DFT results

Calculations on the reaction [C4H10O3P]* + Ru(chd)(CO)3 → [C4H10O3P]Ru(chd)(CO)2* + CO (Ru(chd)(CO)3 = tricarbonyl(1,3-cyclohexadiene)ruthenium) at a full inhibitor layer of butylphosphonic acid (bound by BuPO3H2 + OH* → PC4H10O3* + H2O; 3.4 per nm²), less one molecule per cell, on amorphous SiO2 with 4.1 OH per nm² (1.45 nm² cell, gas at 10 Pa) with transition-state theory on HSE06-D3(BJ)//r2SCAN+rVV10 (remark: not checked against measurements; one patch of a glass that a learned potential made; the slab has a lower form; with estimated vibrations) yield a k$_B$ T² d ln k$_{des}$/dT for the gaseous product at 250 °C of 0.18 eV and a lg(k$_{des}$/s⁻¹) for gaseous product desorption, T = 250 °C of 11.7. Calculations on the reaction [CH3O3S]* + Ru(tmm)(CO)3 → [CH3O3S]Ru(tmm)(CO)2* + CO (Ru(tmm)(CO)3 = tricarbonyl(trimethylenemethane)ruthenium) at a full inhibitor layer of methanesulfonic acid (bound by MeSO3H + NH2* → CH3SO3* + NH3; 3.4 per nm²) on a-Si$_3$N$_4$ with an areal density of 4.3 per nm² for NH$_2$ and 4.3 per nm² for NH (A = 1.16 nm², P = 10 Pa) with transition-state theory on HSE06-D3(BJ)//r2SCAN+rVV10 (remark: not checked against measurements; its edge-sharing tetrahedra may be unusually reactive; one patch of a glass that a learned potential made; the slab has a lower form; with estimated vibrations) yield a k$_B$ T² d ln k$_{des}$/dT for the gaseous product at 250 °C of 0.13 eV and a lg(k$_{des}$/s⁻¹) for gaseous product desorption, T = 250 °C of 12.4. Calculations on the reaction O-H* + MoO2Cl2 → O-MoO2Cl* + HCl at a full inhibitor layer of trimethoxy(propyl)silane (bound by Si(nPr)(OMe)3 + H* → SiC5H13O2* + CH4O; 2.5 per nm²), less one molecule per cell, on amorphous HfO$_2$ surface bearing 6.7 OH groups per nm² (A = 1.19 nm², P = 10 Pa) with transition-state theory on optB88-vdW//r2SCAN+rVV10 (remark: not checked against measurements; one patch of a glass that a learned potential made; the separated products may be too high; with estimated vibrations) yield a k$_B$ T² d ln k$_{des}$/dT for the gaseous product at 400 °C of 0.38 eV and a lg(k$_{des}$/s⁻¹) for gaseous product desorption, T = 400 °C of 12.9.